HfO$_{2}$/SiO$_{2}$/Si(001) structure with nitridation of the SiO$_{2}$ layer, model's 11 Si atoms bonded to four O in the amorphous SiO2 on the channel's lower face in a stack / PBEsol on HSE06 geometries (remark: atoms' shifts narrowly missed their lab check; one small model of the interface; the frozen core made Si's shifts 12% too large in test molecules; includes this model's interface dipole) / mean initial-state Si 2p BE shift vs. the mean line inside the Si: 1.44 eV / minimum initial-state Si 2p core-level shift relative to the mean line inside the Si: 0.92 eV / maximum initial-state Si 2p core-level shift relative to the mean line inside the Si: 1.98 eV
SiO2 on Si(001) under 1.5% biaxial compression, model's 26 Si atoms bonded to four O in the amorphous SiO2 in a stack / PBEsol on HSE06 geometries (remark: atoms' shifts narrowly missed their lab check; one small model of the interface; the frozen core made Si's shifts 12% too large in test molecules; includes this model's interface dipole) / mean initial-state Si 2p BE shift vs. the mean line inside the Si: 1.56 eV / minimum initial-state Si 2p core-level shift relative to the mean line inside the Si: 1.09 eV / maximum initial-state Si 2p core-level shift relative to the mean line inside the Si: 1.84 eV